Computed values

formula  space group  case  functional  result  experimental value
CdMgGe₂P₄  I4̄, no. 82  -  GGA-PBEsol  theoretical min. direct gap 1.319 eV  -
Zn₄CdSe₄Te  Cm, no. 8  -  HSE  theoretical min. direct gap 1.802 eV; hole eff. mass (directional harmonic avg.) 0.303 m_e  -
scheelite-type barium tungsten oxide  -  ε_biax = +3% in the (001) plane  DD-r2SCANH  theoretical min. direct gap 7.936 eV  -
SnPbGe3Si3  Pm  -  PBEsol0  theoretical min. direct gap 1.009 eV  -
Cd3Mg3S5Te  P3m1  -  revPBE0  theoretical min. direct gap 1.780 eV  -
Mg3MoN4  Pmn21  -  HISS+SOC  theoretical min. direct gap 5.067 eV  -
Bi₂HfBaO₈  C2/m, no. 12  -  evGW@r2SCAN  theoretical min. direct gap 2.458 eV  -
calcium monoaluminate (CaAl₂O₄)  P2₁/m, no. 11  -  HSE  theoretical min. direct gap 6.925 eV  -
SrAl4S7  C2/c  +1% uniaxial strain along [010]  HSE  theoretical min. direct gap 3.832 eV  -
wurtzite cadmium(II) selenide  -  ε_biax = -0.8% in the (112̄0) plane  B3PW91  theoretical min. direct gap 1.663 eV  unstrained CdSe (hexagonal, P63mc): band gap = 1.74 eV
rock-salt MgSe  Fm-3m  +5.4% shear strain between [110] and [001]  GW (G0W0 from PBE)  theoretical min. direct gap 3.547 eV  unstrained MgSe (zinc blende, F-43m): band gap = 4.05 eV (300 K)
Al₃InP₄  P3m1, no. 156  -  B1WC  theoretical min. direct gap 2.622 eV  -
HfNb3Se6  R-3  -  DD-r2SCANH  theoretical min. direct gap 1.120 eV  -
Al₄NP₂As  P4̄m2, no. 115  in the unit cell of Ga₄NP₂As  HSE  theoretical min. direct gap 1.597 eV  -
Cu₂SrSiSe₂Te₂  C2, no. 5  in the unit cell of BaCu₂SiSe₂Te₂  HSE  theoretical min. direct gap 2.183 eV  -
NaYSSe  Cmm2, no. 35  in the unit cell of YAgSSe  r2SCAN+SOC  theoretical min. direct gap 2.324 eV  -
zinc orthogermanate (Zn₂GeO₄)  Cmmm, no. 65  -  r²SCAN  theoretical min. direct gap 1.884 eV  Zn2GeO4 (willemite, R-3): band gap = 4.6 eV
CdPb₄S₄Se  R3m, no. 160  -  HSE  theoretical min. direct gap 1.000 eV  -
SrPbTi2O6  Pmm2  -  HSE  theoretical min. direct gap 3.527 eV  -
monoclinic fergusonite lutetium orthoniobate  -  ε_biax = -1% in the (001) plane  GGA-PBEsol  theoretical min. direct gap 3.648 eV  -
Al₄InP₅  R3m, no. 160  biaxially strained by +1% in the (0001) plane, cell otherwise fixed  HSE  theoretical min. direct gap 2.750 eV  -
Al₂PbS₄  I422, no. 97  -  GGA-PBEsol  theoretical min. direct gap 2.254 eV  -
Al₄InSb₅  I4̄, no. 82  -  HSEsol  theoretical min. direct gap 1.764 eV  -
SnLiAs  P3m1, no. 156  in the unit cell of LiSnP  HSE  theoretical min. direct gap 2.246 eV  -